DFT results

| Formula | Space group | System | Functional | Remark | Substitution energy [eV] |
|---|---|---|---|---|---|
| Ca2PtGe2 | C2/m | Pb substituting for Ge (4-fold site), 1 in 12 | r2SCAN | - | 0.61 |
| Cd2HgSe2Te | Cm | Sb substituting for Se (next to 2 Cd and 2 Hg), 1 in 12 | vdW-DF2 | doubtful: it includes the strain energy of another functional's geometry | 1.40 |
| hexagonal Al3Ba3Ga2 | P63/mmc | K atom occupying a Ba lattice site (14-fold site), 1 in 12 | HSE06 | doubtful: it includes the strain energy of another functional's geometry | 1.36 |
| tetragonal BeGeNa2Se4 | I-4 | Si atom occupying a Ge lattice site, 1 in 4 | r2SCAN | - | -0.62 |
| orthorhombic ordered CdS0.25Te0.75 | Amm2 | Bi atom occupying a Te lattice site (site 2 of 2), 1 in 12 | MACE-MPA-0+D3(BJ) (machine-learned potential) | - | 1.48 |
| trigonal N2SeTh2 | P-3m1 | Te atom occupying a Se lattice site, 1 in 6 | r2SCAN+D4 | doubtful: it includes the strain energy of another functional's geometry | 1.25 |
| In5GaSe3S3 | P3m1 | Pb substituting for Ga, 1 in 4 | r2SCAN+rVV10 | - | 1.48 |
| orthorhombic BeCdSe2 | Pmn21 | Au atom occupying a Be lattice site, 1 in 8 | r2SCAN+D3(BJ)-ATM | - | 2.69 |
| Rh7Ga | Fm-3m | Al substituting for Ga, 1 in 4 | PBEsol | - | -0.79 |
| hexagonal MoN6Nb2Zr3 | P-6m2 | vanadium atom occupying a Nb lattice site, 1 in 8 | PBEsol | - | 0.80 |
| alpha-As2Te3 | C2/m | Lu substituting for Te (site 3 of 3), 1 in 18 | r2SCAN+rVV10 | doubtful: it includes the strain energy of another functional's geometry | -1.74 |
| Ta3Pd | Pm-3n | Zn substituting for Pd, 1 in 8 | HSE06 | - | 0.98 |